Calculations on Mo₃PdPtN in No. 198 with r2SCAN yield an E_f of -0.33 eV per atom.

With r2SCAN, we obtain for La₂Rh₃PtIn₂ in No. 156 an E_f of -0.75 eV per atom.

Calculations on LaY₂Au₃ in No. 123 with r2SCAN yield an E_f of -0.89 eV per atom.

Calculations on Sr₂Pt₂Al₃ in No. 12 with r2SCAN yield an E_f of -0.89 eV per atom.

With r2SCAN, we obtain for MgAgAl₄ in No. 12 an E_f of 0.03 eV per atom.

Calculations on C6H18N4O6 in P21/c with r²SCAN+rVV10 yield an E_f of -0.35 eV per atom.

With r2SCAN, we obtain for Sc₄MgAg in No. 123 an E_f of -0.09 eV per atom.

Calculations on CaRh₃Sn₆ in No. 63 with r2SCAN yield an E_f of -0.48 eV per atom.

With r2SCAN, we obtain for Bi₂InO₄Cl in No. 123 an E_f of -1.52 eV per atom.

Calculations on SrMgIrZn₂ in No. 123 with r2SCAN yield an E_f of -0.30 eV per atom.

With r2SCAN, we obtain for SrMgZnSn₂ in No. 129 an E_f of -0.48 eV per atom.

With r2SCAN, we obtain for zinc succinate in No. 15 an E_f of -0.81 eV per atom.

Calculations on La2Rh4PtGe3 in P-4m2 with r2SCAN yield an E_f of -0.87 eV per atom.

With r2SCAN, we obtain for La₂Rh₃ZnAs₄ in No. 115 an E_f of -0.98 eV per atom.

With r2SCAN, we obtain for Ti₃RhIr₂ in No. 123 an E_f of -0.89 eV per atom.

Calculations on RhPt₂Ag in No. 123 with r2SCAN yield an E_f of -0.01 eV per atom.